Calculated properties

Q: What does r²SCAN give for YRh3Ge2 in P6_3/mmc?
A: The resistivity × MFP, worst axis is 23.7 ×10⁻¹⁶ Ω m².

Q: What does r²SCAN give for La5Pd2In19 in P4/mmm?
A: The resistivity × MFP, worst axis is 44.2 ×10⁻¹⁶ Ω m².

Q: What does r²SCAN give for CaCuIn6 in P4/mmm?
A: The resistivity × MFP, worst axis is 20.5 ×10⁻¹⁶ Ω m².

Q: What does r²SCAN give for Ti2P in Pnma?
A: The resistivity × MFP, worst axis is 20.8 ×10⁻¹⁶ Ω m².